First-principles data

At the RPBE at r2SCAN's lattice level, a complex of a N substitutional on O and a H interstitial defect (N_O–H_i) in θ-Al2O3 (0 charge state, 3-fold coordinated O site, Cs symmetry) shows a length of the defect's H-N bond of 1.016 Å and a H···O distance from the defect H atom to the nearest acceptor it points toward of 2.184 Å. According to HSE06+rVV10 on r2SCAN+rVV10 geometries, one Zr adatom on free-standing monolayer 1H-MoS2 with one Mo replaced by Re (adsorption configuration, supercell of 81 atoms excluding the adatom) has a highest occupied level relative to vacuum on the atom side of -4.66 eV and a LUMO energy referenced to vacuum at the atom-bearing face of -3.87 eV. According to r2SCAN+rVV10 on r2SCAN geometries, the recoil ejection of Hf from the surface of rearranged form of bare monoclinic HfO2(001), then modified (O replaced by S: 11.4 per nm²) (kick along the outward normal to the Hf atom, which has 2 Hf-O and 5 Hf-S bonds to the surface and lies 1.36 Å below the highest atom, 1.06 nm² cell at 0 K) (remark: not checked against measurements) has an E_removal (neutral Hf to infinite separation, unrelaxed) of 18.05 eV. At the HSE06 on r2SCAN+rVV10 geometries level, antipolar orthorhombic (Pbca) ZrO2 with Er on 6.25% of the cation sites and compensating vacancies on 1.56% of the O sites (clamped to the polar phase's (111) plane at -2% biaxial strain, in its own lowest orientation, one quasi-random Zr30Er2O63 cell) (remark: not checked against measurements; 4f levels left out) shows a calculated electronic band gap (counting any defect levels) of 4.78 eV. At the HSE level, a complex of a Mg substitutional on Zn and a W substitutional on In (Mg_Zn–W_In) in InGaZnO4 (space group P2/m, #10) (Ga and Zn ordered in rows, charge +1, spin 1, on the In site with 6 O at a mean 2.19 Å, about C1 symmetry, nucleus: O with 1 W at 2.02 Å, 1 Mg at 2.05 Å and 2 In at 2.20 to 2.26 Å, 2.02 Å from the atom with the most spin) (remark: sensitive to the k-mesh) shows a principal component of A(¹⁷O) with the smallest absolute value of 1.05 MHz, an intermediate-magnitude principal value of the ¹⁷O hyperfine tensor of 2.09 MHz, a principal component of A(¹⁷O) with the largest absolute value of -7.22 MHz and a core-polarization contribution to the ¹⁷O isotropic hyperfine coupling constant of 0.55 MHz. At the GGA-PBEsol level, the band of the Hf-N stretch of N bonded to two C and Hf (mixed with the rock of CH3 bonded to C; rock of CH3 bonded to N; the higher in wavenumber of 2 such; 2 modes per cell) at the reacting site after the step N-H* + Hf(NEtMe)4 → N-Hf(NEtMe)3* + HNEtMe on Si(100)-(2×1) surface made up of H–Si–Si–NH2 dimers with all NH2 groups on one side of the row (A_cell = 1.2 nm²) (remark: the product may have lower forms) shows a mean length of the bonds involved in the stretch of 2.063 Å. At the HSE level, a vanadium substitutional on Ga in zinc-blende GaAs (space group F-43m, #216) (charge -1, spin 3/2, about C3v symmetry, nucleus: Ga with 4 As at 2.42 to 2.46 Å, 3.93 Å from the atom with the most spin, mean of 3 alike) shows a net unpaired spin inside the atomic Voronoi polyhedron of 0.006 electrons, a s-orbital spin population in the atom's PAW sphere of 0.002 electrons, a p-orbital spin population in the atom's PAW sphere of 0.001 electrons and a d-projected spin magnetization within the atom's PAW sphere of 0.001 electrons. According to r2SCAN+rVV10//rev-vdW-DF2, NH2 adsorbed on Mo(110) precovered with 1.1 PhMe per nm² (1.75 nm² cell) (remark: the same calculation in rev-vdW-DF2 missed its lab check on clean surfaces) has a formation energy with NH3(g) and H2(g) as reference states of -1.21 eV. At the LDA on r2SCAN+rVV10 geometries level, an unsupported 6-cation-layer (010) slab cleaved from ferroelectric o-Hf0.5Zr0.5O2 (Pca21) (polarization along c, alternating Hf and Zr planes, 1 O per 27 Å² cell on each surface replaced by 2 F each) (remark: not checked against measurements; the bare film is only metastable) shows a total-energy change per oxygen atom of the bare film replaced by 2 F, with uptake of HF and release of H2O (exothermic if negative) of -2.614 eV. According to PBEsol on HSE06 geometries, a complex of a N substitutional on O and a Li interstitial defect (N_O–Li_i) in low quartz (SiO2) (charge +1, spin 1/2, about C1 symmetry, nucleus: O with 2 Si at 1.61 to 1.62 Å, 2.65 Å from the atom with the most spin) has a ¹⁷O A_iso of -9.24 MHz, an anisotropic part b of the ¹⁷O hyperfine interaction (A∥ = a_iso + 2b) of -6.91 MHz, a nuclear quadrupole coupling constant of ¹⁷O of -4.85 MHz and a net unpaired spin inside the atomic Voronoi polyhedron of 0.040 electrons. At the r2SCAN-D4//ωB97X-D3(BJ) level, the product complex of the gas-phase abstraction Ir(Me-amd)(CO)2 + O → Ir(CH3NC(CH3)NCH2)(CO)2 + OH (triplet; Me-amd: N,N'-dimethylacetamidinate) (remark: not checked against measurements) shows a relative enthalpy at 298 K (vs. separated reactants) of -222.8 kJ mol⁻¹. At the HSE06 on r2SCAN geometries level, an In atom (bonded to 5 O; to 6 O without the defect; 2.65 Å from the defect) at an O vacancy (charge 0; the missing O was bonded to 4 In; nearest metals In at 2.0 Å, In at 2.1 Å, In at 2.2 Å, In at 2.6 Å and Ga at 3.5 Å) in amorphous In-Ga-Zn oxide (In:Ga:Zn = 3:1:2) (remark: such values missed their lab check, which had only other elements; a learned potential made the glass; includes a lasting rearrangement of the glass) shows a quadrupole coupling constant C_Q of ¹¹⁵In of 244 MHz. According to HISS, an interface-adjacent O vacancy for o-HfO2(100) on a-SiO2 (3.0 Å deep in the a-SiO2 layer measured from interface 1, bonded to 2 Si) (remark: one site in one model; shallow levels aren't counted) has a stable charge state (EF at VBM of orthorhombic HfO2) of 2 e and a stable charge state with the Fermi level at the CBM of orthorhombic HfO2 of 0.00 e. At the r2SCAN+rVV10 on rescaled PBEsol geometries level, a kink in the A step (close-packed, with a square microfacet) on the (111) surface of Pt (space group Fm-3m) (unreconstructed, from the vicinal (9 7 13) surface with kinks 6.9 Å apart and terraces 9.3 Å wide) (remark: this method missed its lab check) shows an E_kink of 193 meV, an average thermal kink spacing estimated at 25 °C for non-interacting kinks of 250 nm, an average thermal kink spacing estimated at 200 °C for non-interacting kinks of 16 nm and an average thermal kink spacing estimated at 400 °C for non-interacting kinks of 4.1 nm. At the r²SCAN level, a Zn atom (bonded to 4 O; 3.75 Å from the defect) at an O vacancy (charge +2; the missing O was bonded to 4 In; nearest metals In at 2.2 Å, In at 2.3 Å, In at 2.4 Å, In at 2.8 Å and Zn at 3.2 Å) in amorphous In-Zn oxide (In:Zn = 1:1) (remark: not checked against measurements; a learned potential made the glass; without the cell's charged background, about 0.2 eV higher per unit of positive charge; with the core hole its sign may differ) shows an initial-state Zn 1s core-level binding energy shift relative to the Zn average in the defect-free film of 0.46 eV and an initial-state contribution to the Zn 1s binding energy shift, referenced to the same atom with no defect present of 0.21 eV. At the GGA-PBEsol level, FeAl (space group Pm-3m, #221) ([100] tensile deformation with full transverse and shear relaxation) (remark: past the first instability in r2SCAN) shows a true stress in tension at 17.5% strain of 16.2 GPa.